Simulation summary

Cu2MnTeO6 [R3, No. 146] (biaxial ε∥ = -0.75%, (0001) plane) was studied in DFT-HSE06, where its largest spin moment on one atom equals 3.495 μB.
Within DFT-r2SCAN, WV3P4O20 [P2, No. 3] is found to have a largest spin moment on one atom of 0.540 μB.
Mn2GeCl6 [C2/m, No. 12] (moments aligned in the same direction) was studied in DFT-HSE06, where its largest spin moment on one atom equals 4.509 μB.
Rb4MoS4 [P-43m] was studied in DFT (LDA), where its largest spin moment on one atom equals 1.202 μB.
LaCrS3 [R-3] was studied in DFT (LDA) (remark: doubtful: the result may have an error that comes from the set-up or the analysis), where its largest spin moment on one atom equals 2.508 μB.
Within DFT-r2SCAN, PtPdMnO6 [P312, No. 149] is found to have a largest spin moment on one atom of 2.921 μB.
Within DFT-PBEsol, CrNaTe2 [R-3m, No. 166] is found to have a largest spin moment on one atom of 3.066 μB.
EuPtGe3 [I4mm] (on the lattice of EuCoGe3) was studied in rSCAN, where its largest spin moment on one atom equals 6.451 μB.
CrFrSe2 [R-3m, No. 166] was studied in PBEsol+SOC, where its largest spin moment on one atom equals 3.061 μB and its largest orbital moment on one atom, in size equals 0.004 μB.
HfZr2VN4 [Cm] (+1.5% uniaxial strain along [100], other dimensions held) was studied in HISS, where its largest spin moment on one atom equals 2.067 μB.
Within DFT-r2SCAN, V6CdPb2O18 [R3m, No. 160] is found to have a largest spin moment on one atom of 0.000 μB.
CoCs5SeO2 [P4/mmm, No. 123] was studied in DFT-HSE06, where its largest spin moment on one atom equals 1.912 μB.